Simulation summary

With r2SCAN, we obtain for the (331) surface of Ni2TaAl (space group Fm-3m) (no spin) a work function Φ of 4.59 eV.

Calculations on the ScCu$_{3}$ (1 0 1) surface (space group I4/mmm, No. 139) with r2SCAN yield a work function Φ of 3.27 eV.

Calculations on the ScTe$_{5}$ (0 1 0) surface (space group Cmcm, No. 63) with r2SCAN+rVV10 yield a work function Φ of 5.25 eV.

With r2SCAN, we obtain for the (021) surface of Ba2Au3Pb5 (space group Ibam) a work function Φ of 3.50 eV.

Calculations on the (0001) surface of Ti10GeSb6 (space group P-31m) with r2SCAN yield a work function Φ of 3.62 eV.

With r2SCAN, we obtain for the Zr$_{6}$N (11-22) surface (space group P-3m1, No. 164) a work function Φ of 3.12 eV.

With r2SCAN, we obtain for the SrAcAl (11-23) surface (space group P6$_{3}$/mmc, No. 194) a work function Φ of 2.70 eV.

With r2SCAN, we obtain for the GdFeNi$_{4}$ (11-20) surface (space group P-6m2, No. 187) a work function Φ of 4.06 eV.

Experiment gives NiSi2 (Fm-3m) a work function of 5.03 eV. Calculations on the fluorite-type nickel disilicide (1 1 0) surface (no spin) with LDA yield a work function Φ of 4.81 eV.

With PBEsol, we obtain for the Ti$_{6}$AlSb (2 1 1) surface (space group Pm-3, No. 200) a work function Φ of 3.79 eV.

With r2SCAN, we obtain for the Cr$_{2}$Rh$_{4}$C (10-11) surface (space group P-3m1, No. 164) a work function Φ of 4.68 eV.

With r2SCAN, we obtain for the Sc$_{4}$AgIn$_{3}$ (2 1 4) surface (space group P4/mmm, No. 123) a work function Φ of 3.61 eV.